Simulation summary

MACE-MPA-0 (machine-learned potential) run on Ni3Si2Zn [P6/mmm] finished: bulk elastic modulus = 153 GPa
DFT-r2SCAN run on As2MoTa [Imm2] finished: bulk elastic modulus = 192 GPa
PET-OMat-S (machine-learned potential) run on Al2Bi4Ga3Sb [P1] finished: bulk elastic modulus = 36 GPa
MACE-MPA-0 (machine-learned potential) run on HgSSe3Zn3 [P3m1] finished: bulk elastic modulus = 53 GPa